Compound	System	Theory	Remark	Result
the reaction Mo(CH3NCH2)* → Mo* + CH3NCH2* on Mo(111)	-	harmonic transition-state theory on optB88-vdW//rev-vdW-DF2	the same calculation in rev-vdW-DF2 missed its lab check on barriers	base-10 logarithm of the forward reaction rate constant in s⁻¹ at 200 °C 6.5; base-10 logarithm of the forward reaction rate constant in s⁻¹ at 300 °C 7.7; base-10 logarithm of the forward reaction rate constant in s⁻¹ at 400 °C 8.5; lg(k_rev/s⁻¹) at 300 °C, site-normalised, unit coverages 7.0
reaction SiH4* + Br* → SiH3* + HBr* on Si-terminated ZrSi2(021) (axes c < a < b)	-	harmonic transition-state theory on r2SCAN+rVV10//rev-vdW-DF2	the same calculation in rev-vdW-DF2 missed its lab check on barriers; a lower path, on which other bonds change too, may exist	log10 of the forward rate coefficient in s⁻¹ per surface site at 200 °C, for unit coverages of the reactants -6.7; log10 of the forward rate coefficient in s⁻¹ per surface site at 300 °C, for unit coverages of the reactants -3.2; log10 of the forward rate coefficient in s⁻¹ per surface site at 400 °C, for unit coverages of the reactants -0.8; lg(k_rev/s⁻¹) at 300 °C, site-normalised, unit coverages 3.0
surface step AlH3(N(CH3)3)* → AlH2(N(CH3)3)* + H* on the W(110) surface	-	harmonic transition-state theory on RPBE//rev-vdW-DF2	it probably has a faster way to split	base-10 logarithm of the forward reaction rate constant in s⁻¹ at 200 °C 12.3; base-10 logarithm of the forward reaction rate constant in s⁻¹ at 300 °C 12.5; base-10 logarithm of the forward reaction rate constant in s⁻¹ at 400 °C 12.6; lg(k_rev/s⁻¹) at 300 °C, site-normalised, unit coverages 10.8; log10 of the reactive uptake coefficient per gas-surface collision at T = 300 °C 0.0
transfer of CH2CHCCH2 from adsorbed Rh(CH2CHCCH2) to the Rh(111) surface, leaving a Rh adatom	-	harmonic transition-state theory on RPBE//rev-vdW-DF2	the saddle has no imaginary mode on a rigid slab	base-10 logarithm of the forward reaction rate constant in s⁻¹ at 200 °C 9.1; base-10 logarithm of the forward reaction rate constant in s⁻¹ at 300 °C 9.8; base-10 logarithm of the forward reaction rate constant in s⁻¹ at 400 °C 10.2; lg(k_rev/s⁻¹) at 300 °C, site-normalised, unit coverages 11.1
AlH(CH3)I* → Al(CH3)I* + H* on Al/Sc-terminated Al3Sc(111)	-	harmonic transition-state theory on RPBE//rev-vdW-DF2	-	base-10 logarithm of the forward reaction rate constant in s⁻¹ at 200 °C 13.0; base-10 logarithm of the forward reaction rate constant in s⁻¹ at 300 °C 13.1; base-10 logarithm of the forward reaction rate constant in s⁻¹ at 400 °C 13.1; lg(k_rev/s⁻¹) at 300 °C, site-normalised, unit coverages 9.8; log10 of the reactive uptake coefficient per gas-surface collision at T = 300 °C 0.0
the reaction CH2C* → CHC* + H* on Co/Si-terminated CoSi2(110)	-	harmonic transition-state theory on optB88-vdW//rev-vdW-DF2	the same calculation in rev-vdW-DF2 missed its lab check on barriers	base-10 logarithm of the forward reaction rate constant in s⁻¹ at 200 °C 0.0; base-10 logarithm of the forward reaction rate constant in s⁻¹ at 300 °C 2.3; base-10 logarithm of the forward reaction rate constant in s⁻¹ at 400 °C 3.9; lg(k_rev/s⁻¹) at 300 °C, site-normalised, unit coverages 6.0
C2H2(a) → CHC(a) + H(a) on the Si-terminated (10-12) face of NbSi2	-	harmonic transition-state theory on optB88-vdW//rev-vdW-DF2	the same calculation in rev-vdW-DF2 missed its lab check on barriers	base-10 logarithm of the forward reaction rate constant in s⁻¹ at 200 °C 4.1; base-10 logarithm of the forward reaction rate constant in s⁻¹ at 300 °C 5.7; base-10 logarithm of the forward reaction rate constant in s⁻¹ at 400 °C 6.8; lg(k_rev/s⁻¹) at 300 °C, site-normalised, unit coverages 3.7; log10 of the reactive uptake coefficient per gas-surface collision at T = 300 °C 0.0
reaction dmbd* + O* → CH3C(CH)C(CH2)CH3* + OH* on Ru(10-15)	dmbd: 2,3-dimethylbutadiene	harmonic transition-state theory on r2SCAN+rVV10//rev-vdW-DF2	the same calculation in rev-vdW-DF2 missed its lab check on barriers	log10 of the forward rate coefficient in s⁻¹ per surface site at 200 °C, for unit coverages of the reactants -5.2; log10 of the forward rate coefficient in s⁻¹ per surface site at 300 °C, for unit coverages of the reactants -2.1; log10 of the forward rate coefficient in s⁻¹ per surface site at 400 °C, for unit coverages of the reactants 0.1; lg(k_rev/s⁻¹) at 300 °C, site-normalised, unit coverages 1.3
the reaction SiClN(CH3)2* → SiN(CH3)2* + Cl* on Ni-terminated δ-Ni2Si(100) (axes b < a < c)	-	harmonic transition-state theory on RPBE//rev-vdW-DF2	-	base-10 logarithm of the forward reaction rate constant in s⁻¹ at 200 °C 11.2; base-10 logarithm of the forward reaction rate constant in s⁻¹ at 300 °C 11.7; base-10 logarithm of the forward reaction rate constant in s⁻¹ at 400 °C 12.0; lg(k_rev/s⁻¹) at 300 °C, site-normalised, unit coverages 10.3
loss of one O atom from adsorbed OCHNCHO to the Cu(111) surface, leaving CHNCHO* and O*	-	harmonic transition-state theory on optB88-vdW//rev-vdW-DF2	the same calculation in rev-vdW-DF2 missed its lab check on barriers	base-10 logarithm of the forward reaction rate constant in s⁻¹ at 200 °C -10.7; base-10 logarithm of the forward reaction rate constant in s⁻¹ at 300 °C -6.5; base-10 logarithm of the forward reaction rate constant in s⁻¹ at 400 °C -3.6; lg(k_rev/s⁻¹) at 300 °C, site-normalised, unit coverages 9.8
reaction Al(C2H5)3* + CuI* → Al(C2H5)3I* + Cu* on the Al-terminated θ-CuAl2(001) surface	-	harmonic transition-state theory on RPBE//rev-vdW-DF2	the surface itself rearranges; further bonds break past the saddle	log10 of the forward rate coefficient in s⁻¹ per surface site at 200 °C, for unit coverages of the reactants 4.0; log10 of the forward rate coefficient in s⁻¹ per surface site at 300 °C, for unit coverages of the reactants 5.3; log10 of the forward rate coefficient in s⁻¹ per surface site at 400 °C, for unit coverages of the reactants 6.3; lg(k_rev/s⁻¹) at 300 °C, site-normalised, unit coverages 7.8
F–H bond scission in adsorbed HF on Ir(211) with a F precoverage of 14.6 × 10^14 cm⁻²	cell cross-section 1.09 nm^2	harmonic transition-state theory on RPBE//rev-vdW-DF2	an adsorbed state may be short-lived; the layer has a lower arrangement that the search missed; the layer rearranges into a higher form than its reference, and a lower one may exist; only an estimate, as no saddle converged	base-10 logarithm of the forward reaction rate constant in s⁻¹ at 200 °C -10.2; base-10 logarithm of the forward reaction rate constant in s⁻¹ at 300 °C -6.5; base-10 logarithm of the forward reaction rate constant in s⁻¹ at 400 °C -4.0
surface reaction cyclo[C(CH2CH3)(SiI)CHCHCHCH](ads) → EtCp(ads) + SiI(ads) on Ru/Si-terminated RuSi(110) (CsCl structure)	-	harmonic transition-state theory on rev-vdW-DF2	this method missed its lab check on barriers	base-10 logarithm of the forward reaction rate constant in s⁻¹ at 200 °C 6.8; base-10 logarithm of the forward reaction rate constant in s⁻¹ at 300 °C 8.0; base-10 logarithm of the forward reaction rate constant in s⁻¹ at 400 °C 8.9; lg(k_rev/s⁻¹) at 300 °C, site-normalised, unit coverages 8.1
OSiO(a) → SiO(a) + O(a) on the Al-terminated (110) face of Al3Ta	-	harmonic transition-state theory on optB88-vdW//rev-vdW-DF2	the same calculation in rev-vdW-DF2 missed its lab check on barriers; the surface itself rearranges; only an estimate, as no saddle converged	base-10 logarithm of the forward reaction rate constant in s⁻¹ at 200 °C 7.6; base-10 logarithm of the forward reaction rate constant in s⁻¹ at 300 °C 8.7; base-10 logarithm of the forward reaction rate constant in s⁻¹ at 400 °C 9.4; lg(k_rev/s⁻¹) at 300 °C, site-normalised, unit coverages 13.1
reaction Mo((CH3)3CNH)((CH3)3CN)(NH3)* → Mo((CH3)3CN)2(NH3)* + H* on Mo/N-terminated β-Mo2N(001)	-	harmonic transition-state theory on rev-vdW-DF2	this method missed its lab check on barriers; the program warned about an electronic state; the barrier may be too low, as DFT didn't follow the whole path	base-10 logarithm of the forward reaction rate constant in s⁻¹ at 200 °C 4.2; base-10 logarithm of the forward reaction rate constant in s⁻¹ at 300 °C 5.8; base-10 logarithm of the forward reaction rate constant in s⁻¹ at 400 °C 6.9; lg(k_rev/s⁻¹) at 300 °C, site-normalised, unit coverages 2.2
reaction Ni(EtCp)* → Ni(cyclo[C(CHCH3)CHCHCHCH])* + H* on Ni/Si-terminated NiSi(111)	-	harmonic transition-state theory on optB88-vdW//rev-vdW-DF2	the same calculation in rev-vdW-DF2 missed its lab check on barriers; the barrier may be too low, as DFT didn't follow the whole path	base-10 logarithm of the forward reaction rate constant in s⁻¹ at 200 °C 6.6; base-10 logarithm of the forward reaction rate constant in s⁻¹ at 300 °C 7.7; base-10 logarithm of the forward reaction rate constant in s⁻¹ at 400 °C 8.5; lg(k_rev/s⁻¹) at 300 °C, site-normalised, unit coverages 2.2